At the one-shot HSE06 on r2SCAN+rVV10 orbitals and geometries level, a freestanding Ga2O3 membrane with (100) faces and 3 cation layers, taken from the β polymorph (C2/m) (indices in the a, b, c = 12.2, 3.0, 5.8 Å setting, adsorbate-free) (remark: not checked against measurements; the k-mesh can miss a band edge) shows a higher of the two faces' vacuum levels minus the valence band edge energy of 9.12 eV, a depth of the valence band maximum below the lower of the two surface vacuum levels of 7.07 eV, an electron affinity referenced to the higher of the slab's two vacuum levels of 6.08 eV, an electron affinity relative to the lower of the film's two vacuum levels of 4.03 eV and a calculated bandgap (counting any surface states) of 3.04 eV.

At the one-shot HSE06 on r2SCAN+rVV10 orbitals and geometries level, a free-standing (100) film of 8 cation layers cut from polar orthorhombic (Pmn21) HfO2 (indexed on a 3.4 × 5.1 × 3.8 Å cell, bare) (remark: not checked against measurements; the k-mesh can miss a band edge) shows an ionization energy averaged over both surfaces of 6.41 eV, an electron affinity χ (two-surface average) of 1.65 eV and a calculated bandgap (counting any surface states) of 4.75 eV.

According to one-shot HSE06 on r2SCAN+rVV10 orbitals and geometries, a free-standing (0001) film of 7 cation layers cut from wurtzite (P63mc) AlN (2×2 cell, with 3 × (OH⁻ added on the positive face and H⁺ added on the negative face) per 33 Å² cell) (remark: not checked against measurements; sensitive to the arrangement of H; the k-mesh can miss a band edge) has an ionization energy at the positive polar face of 6.02 eV, a VBM depth below the vacuum level of the negative polar face of 4.14 eV, an electron affinity of the positive polar surface of 2.70 eV, an electron affinity (negative polarization face) of 0.82 eV and a calculated bandgap (counting any surface states) of 3.32 eV.

At the one-shot HSE06 on r2SCAN+rVV10 orbitals and geometries level, a free-standing (100) film of 6 cation layers cut from monoclinic (P21/c) ZrO2 (in-plane lattice relaxed, with areas as cut, bare) (remark: not checked against measurements; the k-mesh can miss a band edge) shows an ionization energy averaged over both surfaces of 8.29 eV, an electron affinity χ (two-surface average) of 3.16 eV and a calculated bandgap (counting any surface states) of 5.13 eV.

At the r2SCAN+rVV10 level, a free-standing (101) film of 4 cation layers cut from anatase (I41/amd) TiO2 (2×1 cell, with 5 H2O taken up on each face per 39 Å² cell) (remark: the same calculation in HSE06 missed its lab check; some molecules are loosely bound and turn easily; sensitive to the arrangement of H; the k-mesh can miss a band edge) shows an ionization energy from the bulk VBM averaged over both surfaces of 6.95 eV.

According to HSE06 on r2SCAN+rVV10 geometries, an unsupported (100) thin film of fluorite-structured CeO2 (Fm-3m) with 7 cation layers (no adsorbates) (remark: not checked against measurements; the k-mesh can miss a band edge) has an ionization energy averaged over both surfaces of 7.88 eV, an electron affinity χ (two-surface average) of 4.75 eV and a calculated bandgap (counting any surface states) of 3.13 eV.

At the HSE06 on r2SCAN+rVV10 geometries level, a free-standing (112) film of 6 cation layers cut from tetragonal (P42/nmc) Hf0.5Zr0.5O2 (indexed on a 3.6 × 3.6 × 5.2 Å cell, Hf and Zr in alternate planes, bare) (remark: not checked against measurements; the film left that phase as it relaxed, and what it became depends on the search; the k-mesh can miss a band edge) shows an ionization energy averaged over both surfaces of 6.55 eV, an electron affinity χ (two-surface average) of 1.42 eV and a calculated bandgap (counting any surface states) of 5.13 eV.

According to HSE06 on r2SCAN+rVV10 geometries, a free-standing (11-20) film of 5 cation layers cut from hexagonal (P-3m1) La2O3 (indices in the a, b, c = 3.9, 3.9, 6.1 Å setting, adsorbate-free) (remark: not checked against measurements; the k-mesh can miss a band edge) has an ionization energy averaged over both surfaces of 4.64 eV, an electron affinity χ (two-surface average) of 0.87 eV and a calculated bandgap (counting any surface states) of 3.77 eV.

At the one-shot HSE06 on r2SCAN+rVV10 orbitals and geometries level, a substrate-free SnO2 film (tetragonal rutile, P42/mnm) with (101) orientation and 6 layers of cations (1 HF adsorbed on each surface per 27 Å² cell) (remark: this method missed its lab check; sensitive to the arrangement of H; the k-mesh can miss a band edge) shows an ionization energy from the bulk VBM averaged over both surfaces of 9.28 eV.